DFT results

C11b NbSi2, +0.5% biaxial strain in the (001) plane
functional: LDA
lowest optical phonon at the zone centre (negative if imaginary): 260.9 cm⁻¹

3R-WS2
functional: LDA
lowest optical phonon at the zone centre (negative if imaginary): 302.7 cm⁻¹

wurtzite CuCl in P63mc, -1% uniaxial strain along [1-100]
functional: GFN1-xTB (tight binding)
lowest optical phonon at the zone centre (negative if imaginary): 50.61 cm⁻¹

gallium aluminum nitride GaAl2N3 in No. 156
functional: r2SCAN
lowest optical phonon at the zone centre (negative if imaginary): 153.2 cm⁻¹
mean electronic relative permittivity: 4.604